substitutional C on Si sites at the (112)[11̄0] symmetric tilt grain boundary of C11b-WSi₂, solute concentration at the boundary of 1 atom/0.82 nm² | PBEsol (remark: not checked against measurements; the solute relaxes over 1 Å off that site) | segregation energy from a substitutional site in bulk WSi2 (negative if bound) (most stable site): -3.00 eV